CuGa (C2/m) by r²SCAN -> unscreened plasma energy of the conduction electrons 6.99 eV, smallest eigenvalue of the unscreened plasma frequency tensor 6.25 eV, energy of the lowest-lying plasmon 14.70 eV, localized surface plasmon resonance quality factor −ε_1/ε_2 at 633 nm 0.33, solar absorptance of an opaque sample 27 %, T_vis of a 10 nm film 14 %
nickel aluminum germanide Ni7AlGe2 (No. 139) by r²SCAN -> unscreened plasma energy of the conduction electrons 3.51 eV, smallest eigenvalue of the unscreened plasma frequency tensor 3.31 eV, energy of the lowest-lying plasmon 17.48 eV, localized surface plasmon resonance quality factor −ε_1/ε_2 at 633 nm 0.54, solar absorptance of an opaque sample 36 %, T_vis of a 10 nm film 29 %
AgCu2TeS (No. 11) by r²SCAN -> unscreened plasma energy of the conduction electrons 2.78 eV, smallest eigenvalue of the unscreened plasma frequency tensor 1.88 eV, energy of the lowest-lying plasmon 1.74 eV, width of the transparent region above the plasmon frequency 0.00 eV, solar absorptance of an opaque sample 61 %, T_vis of a 10 nm film 69 %
Y3Mg2Pd2CuAl (No. 38) by r²SCAN -> unscreened plasma energy of the conduction electrons 3.65 eV, smallest eigenvalue of the unscreened plasma frequency tensor 2.46 eV, energy of the lowest-lying plasmon 12.46 eV, localized surface plasmon resonance quality factor −ε_1/ε_2 at 633 nm 0.33, solar absorptance of an opaque sample 37 %, T_vis of a 10 nm film 29 %
In-Ga-Sn compound In3Ga8Sn (No. 160) by r²SCAN -> unscreened plasma energy of the conduction electrons 8.71 eV, smallest eigenvalue of the unscreened plasma frequency tensor 7.60 eV, energy of the lowest-lying plasmon 12.66 eV, localized surface plasmon resonance quality factor −ε_1/ε_2 at 633 nm 3.1, solar absorptance of an opaque sample 8 %, T_vis of a 10 nm film 10 %
Ba-Sr-Pd-Ga compound BaSrPdGa (No. 160) by r2SCAN+rVV10 -> unscreened plasma energy of the conduction electrons 3.30 eV, smallest eigenvalue of the unscreened plasma frequency tensor 2.78 eV, energy of the lowest-lying plasmon 6.38 eV, localized surface plasmon resonance quality factor −ε_1/ε_2 at 633 nm 0.77, solar absorptance of an opaque sample 40 %, T_vis of a 10 nm film 51 %
Sr-Ir-In-Sn compound SrIrInSn (No. 160) by r²SCAN -> unscreened plasma energy of the conduction electrons 4.80 eV, smallest eigenvalue of the unscreened plasma frequency tensor 4.03 eV, energy of the lowest-lying plasmon 11.95 eV, localized surface plasmon resonance quality factor −ε_1/ε_2 at 633 nm 0.24, solar absorptance of an opaque sample 45 %, T_vis of a 10 nm film 37 %
lanthanum gold arsenide La3Au2As4 (No. 12) by r2SCAN+rVV10 -> unscreened plasma energy of the conduction electrons 2.23 eV, smallest eigenvalue of the unscreened plasma frequency tensor 1.61 eV, energy of the lowest-lying plasmon 13.26 eV, solar absorptance of an opaque sample 56 %, T_vis of a 10 nm film 28 %, hyperbolic bandwidth 0.00 eV